Q: What does RPBE//r2SCAN+rVV10 give for the etch step (*O)SiF3 + HF(g) + HF(g) → *OH + HF(g) + SiF4(g) (HF breaking the last Si-O back bond, with a second HF as the proton's relay; once the site has reacted with 1 HF) on α-quartz SiO2(0001) surface with 9.7 F atoms/nm² (lateral cell size: 1.44 nm²) (remark: r2SCAN+rVV10 missed its lab check on barriers; a higher saddle may lie on the way; a lower adsorbed state, with the proton already passed, may exist; the saddle covers only a later part of the step)?
A: The barrier height ΔE‡ above the adsorbed pre-reaction complex is 2.05 eV.

Task: estimate the HSE06-D3(BJ)//r2SCAN+rVV10 result for the reaction H* + H* → H2(g) (recombinative desorption) at the two atoms of the upper terrace's last dimer (Si-H and Si-H) on otherwise adsorbate-free Si(001)-(2×1) slab containing rebonded SB steps (4.73 nm² simulation cell) (remark: r2SCAN+rVV10 missed its lab check on barriers; the steps were kept buckled, though a level form with spins is lower in some methods).
Answer: activation energy 2.40 eV and backward barrier from the adsorbed products 0.48 eV